Calculated properties

formula & space group & theory & ΔH$_f$ [eV per atom] \\
\hline
La2GeHI & R3m & DFT-PBE & -0.97 \\
CaCuH$_3$ & Pm-3m, #221 & DFT-r2SCAN & -0.36 \\